Calculated properties

Calculations on KNbH<sub>3</sub> in Pm-3m (+1% biaxial strain in the (111) plane) with DFT (PBE) yield a min. optical phonon freq. at Γ (imag. as negative) of 170.4 cm-1. With r2SCAN meta-GGA, we obtain for BaCdBiF in P4/nmm (-1% uniaxial strain along [001]) a min. optical phonon freq. at Γ (imag. as negative) of 33.86 cm-1. Calculations on LaBiAl<sub>2</sub>O<sub>6</sub> in R32 with DFT-LDA yield a min. optical phonon freq. at Γ (imag. as negative) of -78.66 cm-1, a mean clamped-ion dielectric constant of 5.886, an orientationally averaged refractive index in the long-wavelength limit of 2.426 and an optical birefringence (extraordinary minus ordinary) of 0.033. Calculations on RuAl<sub>2</sub> in Fddd (-1% uniaxial strain along [100]) with PET-MAD-S 1.6 (machine-learned potential) yield a min. optical phonon freq. at Γ (imag. as negative) of 129.6 cm-1. In experiments on unstrained TiO2 (phase not stated), the refractive index is 2.9 (at 488 nm, 298 K). In experiments on unstrained TiO2 (rutile, P42/mnm), the electronic permittivity is 7. With DFT (PBEsol), we obtain for TiO<sub>2</sub> in P3<sub>2</sub>21 (+1.2% biaxial strain in the (11-20) plane) a min. optical phonon freq. at Γ (imag. as negative) of 37.39 cm-1, a mean clamped-ion dielectric constant of 3.671 and an orientationally averaged refractive index in the long-wavelength limit of 1.916. Calculations on ordered Sn<sub>0.25</sub>Ge<sub>0.125</sub>Si<sub>0.625</sub> in Cm with DFT (PBE) yield a min. optical phonon freq. at Γ (imag. as negative) of 64.84 cm-1. Calculations on MoGeSi in I4mm with r2SCAN meta-GGA yield a min. optical phonon freq. at Γ (imag. as negative) of 199.5 cm-1. Calculations on K<sub>2</sub>LiTe<sub>3</sub> in Cmcm with PET-OMat-S (machine-learned potential) yield a min. optical phonon freq. at Γ (imag. as negative) of -96.39 cm-1. With DFT (PBE), we obtain for Sr2GaTaO6 in I4/m a min. optical phonon freq. at Γ (imag. as negative) of -25.98 cm-1, a mean clamped-ion dielectric constant of 4.523, an orientationally averaged refractive index in the long-wavelength limit of 2.127 and an optical birefringence (extraordinary minus ordinary) of 0.013. With MACE-MPA-0 (machine-learned potential), we obtain for YLu<sub>3</sub>Ni<sub>4</sub>Sb<sub>4</sub> in P-43m (at 9 GPa) a min. optical phonon freq. at Γ (imag. as negative) of 89.19 cm-1. Calculations on Fe<sub>6</sub>CoNi in Amm2 with PET-OMat-S (machine-learned potential) yield a min. optical phonon freq. at Γ (imag. as negative) of 135.5 cm-1. Calculations on RbPbBr<sub>2</sub>I in P4/mmm with PBE+D3(BJ) yield a min. optical phonon freq. at Γ (imag. as negative) of -35.34 cm-1.